First-principles data

Formula; Space group; System; Theory; Remark; Result; experimental value
NaZnSb; -; (100) film, about 9 Å thick, with Mg for the outermost Zn; HSEsol; -; ionization potential 3.9 eV; -
rhombohedral PdCuSi₂Ge₂; R3m; -; DFT-PBE; -; electronic density of states near the Fermi level (within about 0.4 eV) 0.355 states/eV per atom; -
tetragonal CaO; I4/mmm; Liᵢ⁰ center, under +3% of biaxial strain in the (001) plane, 32-atom cell; vdW-DF-C09; -; "calculated largest gap near EF 3.517 eV; calculated HOMO-LUMO energy gap ΔEHL 0.000 eV"; undoped CaO (Fm-3m): band gap = 7.0 eV
orthorhombic CuSi₂N₃; Cmc2₁; (110) face, 4.7 Å film; hybrid DFT (HSE06); -; EA 2.2 eV; -
C49 ZrSi₂; -; (001) face, 5.5 Å film; PBE+rVV10L; -; electronic density of states near the Fermi level (within about 0.2 eV) 0.480 states/eV per atom; -
rhombohedral Au₅Sn; R32; Cu_Au center (next to 9 Au and 3 Sn), 5% Cu; revTPSS; doubtful; electronic density of states near the Fermi level (within about 0.4 eV) 0.255 states/eV per atom; -
rock salt PbS; -; (001) face, 15.0 Å film; DFT-PBEsol; -; EA 3.6 eV; PbS (Fm-3m): electron affinity = 4.6 eV (300 K)
Co4Pd; Immm; (010) surface, 5.3 Å film; DFT-PBE; -; surface energy 2.2 J/m²; -
zinc-blende SnC; F-43m; -; PBE+D3; -; calculated band-gap energy 0.8 eV; -
trigonal CdZnTe₂; P3m1; (11-20) face, 8.8 Å film; rev-vdW-DF2; -; calculated band-gap energy 1.7 eV; -
monoclinic RuNiSi₂; P2₁; -; DFT-PBEsol; -; bulk elastic modulus 232 GPa; -
Hg3Li; P63/mmc; neutral Li-on-Hg antisite, 24-atom cell; DFT-PBE; -; "average nearest-neighbor outward relaxation at the defect site -0.062 Å; maximum change in position of a host atom 0.335 Å"; -
WMoS3Se; Cm; sheet, 2 layers; PBE0@PBE; doubtful; ionization potential 6.2 eV; -
monoclinic GaAlNP; Cm; (010) face, 7.0 Å film; PBE+D3; -; calculated smallest valence-to-conduction band gap at the same k-point 1.037 eV; -
hexagonal WN₂; P-6m2; -; RPBE; -; bulk elastic modulus 348 GPa; -
hexagonal WMoTe₄; P-6m2; Mo_W⁰ center, 24-atom cell; PBE0@PBE; -; "calculated largest gap near EF 1.794 eV; calculated HOMO-LUMO energy gap ΔEHL 1.794 eV"; -
cubic Mg₂Sn; -; (111) face, 7.8 Å film; DFT-PBEsol; -; "average nearest-neighbor distance 2.860 Å; z_max − z_min of the slab's atomic positions 5.273 Å; shortest interatomic distance d_min 2.813 Å"; -
cubic ThSc₃As₄; Pm-3m; Ta_Th center, 1 in 4; TPSS; doubtful: it includes the strain energy of another functional's geometry; energy of substitution 1.6 eV; -
thorite (ThSiO₄); -; (110) face, 7.6 Å film; DFT (r2SCAN); -; "average nearest-neighbor distance 1.754 Å; z_max − z_min of the slab's atomic positions 6.864 Å; shortest interatomic distance d_min 1.628 Å"; -
trigonal HfMoSi₂C₄; P3m1; -; DFT (r2SCAN); -; electronic density of states near the Fermi level (within about 0.4 eV) 0.243 states/eV per atom; -
tetragonal ScAlN₂; P4/mmm; V_N⁰ center (next to 2 Al and 4 Sc), 32-atom cell, from the pure elements; DFT (r2SCAN); -; formation energy 4.2 eV; -
monoclinic Ge₄BiSb₃Te₁₀; Pm; -; MACE-MPA-0 (machine-learned potential); -; average volume per atom 33 Å3/atom; -
chalcopyrite LiInS₂; -; Sb_S center, 25% Sb; revPBE; -; "net μ_spin per cell 1 μB; maximum local spin moment 0.392 μB"; -
InP; -; thin film exposing the (001) face, about 14 Å thick; DFT (LDA); -; electronic density of states near the Fermi level (within about 0.2 eV) 0.583 states/eV per atom; -